Simulation summary

Calculations on tetragonal ordered Ba0.25Sr0.75S [P4/mmm] with HSE06 hybrid DFT yield a lattice parameter a of 4.346 Å, a c lattice constant of 12.26 Å, a mass density of 3.788 g/cm3 and a mean distance to the closest neighbouring atom of 3.014 Å.